First-principles data

[PET-MAD-S 1.6 (machine-learned potential)] AlN3Sc2 (P4/mmm): Hill shear modulus = 176.6 GPa, Young's modulus E in the Hill approximation = 412.7 GPa, c11 = 456.2 GPa, c12 = 51.37 GPa, c13 = 111.6 GPa, c33 = 405.5 GPa
[GFN1-xTB (tight binding)] hcp Cu (P63/mmc), (11-20) in-plane biaxial strain of +2.4%: energy difference ΔE with respect to the unstrained lattice = 4.251 meV atom⁻¹, avg. in-plane stress (+ = tension) = 2.005 GPa
[DFT (r2SCAN)] O8TaTiZr2 (C2/m) (remark: doubtful: the gap is so narrow that the bands may be crossed or inverted): calculated Eg = 0.12 eV
[DFT (PBE)] As2Bi2GaIn3 (R3m), lattice fixed to that of In3GaAs2Sb2: average nearest-neighbor distance ⟨dNN⟩ = 2.681 angstrom, average distance from the Bi site to its 4 nearest neighbors = 2.795 angstrom
[revTPSS] Ge3Si11 (R3m) (remark: doubtful: the gap is so narrow that the bands may be inverted): electron effective mass = 0.27 mₑ
[PET-OMAD-S+D3(BJ) (machine-learned potential)] BeCl2 (P-3m1): formation enthalpy = -1.32 eV per atom [measured: BeCl2 (α): formation enthalpy -490.4 kJ/mol (298 K)]
[AM05] BrCl5Cs2Sn2 (Cmmm): electron effective mass = 0.12 mₑ
[DFT (PBEsol)] Na3Au (Fm-3m): calculated Eg = 0.00 eV
[EAM (force field)] AgAl (Pmmn), (010) in-plane biaxial strain of +2.4% (remark: doubtful: it relaxed to a cell whose proportions differ from the given one's by over 8%): energy difference ΔE with respect to the unstrained lattice = 5.044 meV atom⁻¹, avg. in-plane stress (+ = tension) = 1.821 GPa
[SevenNet-0 (machine-learned potential)] GeNi2Si (Pmn21), uniaxial strain ε = -1.2% along [100]: energy difference ΔE with respect to the unstrained lattice = 0.140 meV atom⁻¹, σ (uniaxial, tension positive) = -0.267 GPa
[SevenNet-0 (machine-learned potential)] BeGePt2 (Fm-3m): formation enthalpy = -0.33 eV per atom
[DFT (PBEsol)] vacancy-ordered double perovskite Br6Rb2Sn (Fm-3m) (remark: doubtful): direction-averaged optical dielectric constant = 3.646, directionally averaged long-wavelength refractive index = 1.909